Simulation summary

Formula, Symmetry, Case, Method, Remark, Result
"(0001) face of wurtzite-structure ZnO after hydroxylation, carrying 5.6 OH bridges per nm²", -, "surface Zn atom (bonded to 3 O, and to N of the adsorbate; 1.3 Å below the adsorbate-free surface's top heavy atom) beside reacted trisilylamine (split into H8NSi3 (on O and Zn) and H (on Zn)), surface coverage 0.92 nm⁻²", r2SCAN on r2SCAN+rVV10 geometries, the slab has an unscreened polarization field; other products may be lower, "Q_Bader of Zn (ground state) 1.25 e; final-state Bader charge of Zn, including the core-hole charge 1.83 e"
Ta2N, "P-31m, no. 162", zinc interstitial migration, r2SCAN, -, "QTAIM charge of Zn in the ground-state configuration -1.19 e; local magnetic moment on Zn in the most stable configuration 0 μ_B; defect-induced volume change upon relaxation, lowest-energy state 16.9 Å^3; shortest Zn-Ta distance in the lowest-energy state 2.35 Å; shortest Zn-N distance in the lowest-energy state 2.65 Å"
sphalerite ZnSe, -, "selenium monovacancy, charge 0, atom: Zn with 3 Se at 2.52 to 2.60 Å and 2 Zn at 2.92 to 2.93 Å, 1.9 Å from the defect", r2SCAN, the vacancy's electrons may be shared out unevenly, QTAIM atomic charge of Zn in the ground state 0.55 e; Bader charge difference Δq of Zn (defective minus pristine crystal) -0.25 e
IrAl, "Pm-3m, no. 221", zinc-on-aluminum substitution, r2SCAN, -, Zn Bader charge 0.64 e; magnetic moment on the Zn atom 0 μ_B; Ω_rel -0.3 Å^3; closest Zn-Ir contact 2.62 Å; closest Zn-Al contact 2.98 Å